{"compound": "ordered Hf0.75Zr0.25S2", "space_group": "P-3m1", "method": "PBE+D3(BJ)", "a-axis length [Å]": 7.216, "cell parameter along the c axis [Å]": 5.745, "ρ [g/cm3]": 5.661, "average distance from each atom to its closest neighbor [Å]": 2.538, "average interlayer spacing [Å]": 5.745}
{"compound": "TaW2MoS8", "space_group": "P3m1", "system": "neutral W vacancy defect (site 2 of 2), 36-atom cell", "method": "optB88-vdW", "DOS near E_F (about ±0.4 eV) [states/eV per atom]": 0.222}
{"compound": "RhPtAl2", "space_group": "P4/mmm", "system": "(110) surface plane, 6.6 Å film", "method": "PBEsol", "DOS near E_F (about ±0.2 eV) [states/eV per atom]": 0.327}
{"compound": "15R-SiC", "space_group": "R3m", "system": "In substituting for Si (site 3 of 5), 1 in 20", "method": "PBE", "a-axis length [Å]": 3.115, "cell parameter along the c axis [Å]": 38.41, "avg. dopant–NN distance (4 neighbors) [Å]": 2.137, "relative change in volume per atom [%]": 2.483}
{"compound": "ZrIr3", "system": "slab cut parallel to the (111) plane, about 9 Å thick", "method": "PBE", "a-axis length [Å]": 5.625, "average distance from each atom to its closest neighbor [Å]": 2.748, "out-of-plane distance between the outermost atoms [Å]": 6.857}
{"compound": "Hf3SnO8", "space_group": "P-43m", "system": "neutral Cu interstitial, 24-atom cell, from the pure elements", "method": "LAK", "remark": "doubtful: it includes the strain energy of another functional's geometry", "defect formation enthalpy ΔH_f [eV]": 5.69}
{"compound": "ZnHfO3", "space_group": "C2/m", "method": "SevenNet-l3i5+D3(BJ) (machine-learned potential)", "formation energy per atom [eV per atom]": -2.68}
{"compound": "TiMoCo", "space_group": "Ima2", "system": "(010) surface plane, 11.7 Å film", "method": "r²SCAN", "WF [eV]": 3.65}
{"compound": "Sc2InN3", "space_group": "P-3m1", "system": "Si substituting for N (next to 3 In and 3 Sc), 1 in 12", "method": "PBEsol", "calculated energy separation between the highest filled and lowest empty states [eV]": 0.000}
{"compound": "B2 YAu", "space_group": "Pm-3m", "method": "PBE", "formation energy per atom [eV per atom]": -0.87}
{"compound": "ordered Sc0.5In0.5N", "space_group": "Pmmn", "system": "(010) surface plane, 4.6 Å film", "method": "PET-MAD-S 1.6 (machine-learned potential)", "surface formation energy [J m-2]": 1.08}
{"compound": "ordered GaP0.5As0.5", "space_group": "Pmn2_1", "system": "(100) surface plane, 3.9 Å film", "method": "r²SCAN", "calculated lowest direct band-gap energy E_dir [eV]": 2.090, "experiment": "GaP0.5As0.5 (alloy, F-43m): smallest direct gap = 2.04 eV (polycrystal, 1e+17 carriers per cm³, 300 K, electroreflectance)"}
{"compound": "RuAl (ruthenium aluminide)", "space_group": "R-3m", "system": "neutral antisite Ru on the Al sublattice, under -1.5% of biaxial strain in the (111) plane, 32-atom cell, Ru-rich", "method": "PET-OMat-S (machine-learned potential)", "defect formation enthalpy ΔH_f [eV]": 0.63}
{"compound": "Fe2CoNi", "space_group": "P4/mmm", "system": "(110) surface plane, 8.1 Å film", "method": "BLYP", "remark": "doubtful: it includes the strain energy of another functional's geometry", "surface formation energy [J m-2]": 1.44}
{"compound": "ordered InSe0.5S0.5", "space_group": "Pm", "method": "rev-vdW-DF2", "mean atomic volume [Å3/atom]": 28.5}
{"compound": "IrSbS", "space_group": "Pmn2_1", "system": "Se at the S position, 1 in 8", "method": "PET-OMat-S (machine-learned potential)", "ΔE_sub [eV]": 0.13}
{"compound": "CaAg", "space_group": "Cmcm", "system": "neutral Ca vacancy, 24-atom cell", "method": "r²SCAN", "DOS near E_F (about ±0.4 eV) [states/eV per atom]": 0.495}
{"compound": "B11 TiAg", "system": "(100) surface plane, 5.7 Å film", "method": "LDA", "remark": "doubtful: it includes the strain energy of another functional's geometry", "surface formation energy [J m-2]": 2.03}
{"compound": "ZrMoS3Te", "space_group": "P3m1", "system": "neutral S vacancy (site 1 of 6), 36-atom cell, from the pure elements", "method": "LDA", "remark": "doubtful: it includes the strain energy of another functional's geometry", "defect formation enthalpy ΔH_f [eV]": 2.69}
{"compound": "A15 Nb3Ga", "system": "W at the Nb position, 1 in 24", "method": "r²SCAN", "DOS near E_F (about ±0.4 eV) [states/eV per atom]": 1.153}
{"compound": "Mg3STe2", "space_group": "P-3m1", "system": "(11-20) surface plane, 10.0 Å film", "method": "PBEsol", "IP [eV]": 4.69}
{"compound": "TaNbCN", "space_group": "Pmm2", "system": "(010) surface, 11.0 Å film", "method": "PBEsol", "surface formation energy [J m-2]": 1.56}
{"compound": "Co (cobalt)", "system": "slab cut parallel to the (10-10) plane, about 11 Å thick, with Fe for the outermost Co", "method": "PBE", "WF [eV]": 4.54}
{"compound": "K2HCl", "space_group": "R-3m", "system": "(11-20) surface plane, 6.4 Å film", "method": "vdW-DF2", "IP [eV]": 3.96}
{"compound": "Si2GeSn", "space_group": "R3m", "system": "(11-20) surface, 6.1 Å film, hydrogen-capped", "method": "PBEsol", "film thickness t between the outermost non-hydrogen atom centers [Å]": 4.292, "shortest distance between non-H atoms [Å]": 2.361}
{"compound": "ThCoSi3", "space_group": "I4mm", "system": "(100) surface plane, 12.4 Å film", "method": "r²SCAN", "surface formation energy [J m-2]": 1.41}
{"compound": "SnSiGe2", "space_group": "Pm", "method": "r²SCAN", "a-axis length [Å]": 7.154, "lattice constant b [Å]": 4.129, "cell parameter along the c axis [Å]": 10.12}
{"compound": "Cd2TiSnO6", "space_group": "R3", "method": "mBJ", "orientationally averaged effective hole mass (harmonic average) [m₀]": 1.633}
{"compound": "ordered Sn0.5Ge0.5Se0.5Te0.5", "space_group": "Pmc2_1", "system": "free-standing 2D crystal, 2 layers", "method": "rev-vdW-DF2", "cleavage energy E_cl [J m-2]": 0.52}
{"compound": "RbFe2As2", "space_group": "I4/mmm", "method": "MACE-MPA-0 (machine-learned potential)", "formation energy per atom [eV per atom]": -0.27}
{"compound": "LaAu", "space_group": "Cmcm", "system": "(010) surface plane, 5.7 Å film", "method": "PBEsol", "surface formation energy [J m-2]": 0.79}
{"compound": "Ti2Ag", "space_group": "I4/mmm", "system": "(001) surface plane, 5.9 Å film", "method": "PBE+rVV10L", "remark": "doubtful: it includes the strain energy of another functional's geometry", "surface formation energy [J m-2]": 2.89}